Calculated properties

free-standing (1̄01) slab of monoclinic (P21/c) HfO₂ with 8 cation layers, bare 1×2 slab / LDA on r2SCAN+rVV10 geometries (remark: not checked against measurements) / surface energy (mean of both faces) 1.71 J/m² / energy relative to the bulk monoclinic (P21/c) phase 463.2 meV per cation / magnitude of the difference between its faces' vacuum levels 0.00 eV
3-atom Ni cluster on the Ta(110) surface, most favorable adsorption geometry found, cluster unreacted with the surface / r2SCAN+rVV10 (remark: this method missed its lab check) / binding energy per atom against isolated adatoms (positive if bound) 0.07 eV / energy to detach one atom as an isolated adatom 0.13 eV / energy per atom relative to the bulk metal -0.18 eV / binding energy per atom against free atoms (positive if bound) 5.02 eV
gaseous AsBr2, name: arsenic dibromide / r2SCAN-D4//ωB97X-D3(BJ) (remark: not checked against measurements; a ground state's spin is unsure) / adiabatic electron affinity 1.74 eV / anion vertical detachment energy 1.83 eV
gas-phase reaction SiMe3(NHEt) → SiMe3 + NHEt / PBE0-D3(BJ) (remark: not checked against measurements) / bond dissociation enthalpy at 298 K 402.6 kJ/mol / reaction entropy at 298 K and 1 bar 175 J/(mol K)
CH₃NCH* + O* → CH₃NC* + OH* step on the (0001) surface of Ru / rev-vdW-DF2 (remark: not checked against measurements) / reaction energy (each species adsorbed separately) 0.79 eV
HNMe2 adsorbed on bare α-Al2O3(0001), coverage 0.73 per nm², intact / r2SCAN+rVV10 / shortest bond from adsorbate N to surface Al 1.96 Å / largest change in C-N bond length on adsorption 0.029 Å / largest change in C-H bond length on adsorption -0.011 Å
reaction AlCpCl* → Al(Cp)* + Cl* on Al/Co-terminated CoAl(110) / rev-vdW-DF2 (remark: this method missed its lab check) / activation barrier from the adsorbed reactant 0.84 eV
bare Au(111), ordered monolayer of the thiol C11H25NS (R-SH → RS* + ½ H2, R = 11-aminoundecyl), 4.58 molecules per nm², 1 per cell / rev-vdW-DF2 (remark: this kind of calculation missed its lab check; without the metal adatoms that real thiolates bind; such changes were mostly too negative; without the herringbone reconstruction) / change in work function on coating -1.97 eV
the reaction CH3NCCH2* → CH3NCCH* + H* on Sc/Si-terminated ScSi(010) (axes c < a < b) / rev-vdW-DF2 / C-H distance in the transition state (breaking bond) 1.86 Å / magnitude of the transition state's imaginary frequency (rigid slab) 713 cm-1 / net Bader charge on the adsorbate in the transition state -2.41 e / zero-point correction to the forward barrier -0.17 eV
pristine molybdenum (110) substrate, N atom (bonded to 2 C and Sn; one of 2 alike) of intact adsorbed Sn(NMe2)4, adsorbed at a surface density of 0.89 × 10¹⁴ per cm² / RPBE ΔSCF on r2SCAN+rVV10 geometries (remark: not checked against measurements; at best metastable, as a reacted form is lower) / core-level N 1s binding-energy shift (relative to N bonded to 2 C and Sn in gaseous Sn(NMe2)4, after adding the adsorbate-free surface's work function) -1.23 eV
pair of neutral Na and Zr atoms in vacuum, lowest electronic state found, relative to the separated-atom limit / scalar-relativistic LDA (remark: not checked against measurements) / interaction energy (1.1 Å apart) 54.88 eV / interaction energy (1.2 Å apart) 37.51 eV / interaction energy (1.3 Å apart) 25.30 eV / interaction energy (1.4 Å apart) 16.97 eV / interaction energy (1.5 Å apart) 11.22 eV / interaction energy (1.6 Å apart) 7.418 eV
(CH₃)₂NNH₂(a) → N(CH₃)₂(a) + NH₂(a) on the tungsten (110) surface / harmonic transition-state theory on rev-vdW-DF2 (remark: this method missed its lab check on barriers) / log10 of the forward rate constant in s⁻¹ (200 °C) 11.0 / log10 of the forward rate constant in s⁻¹ (300 °C) 11.4 / log10 of the forward rate constant in s⁻¹ (400 °C) 11.7 / log10 of the backward rate constant in s⁻¹ (300 °C, per site at unit coverages) -10.7 / log10 of the reaction probability per collision from the gas (300 °C) 0.0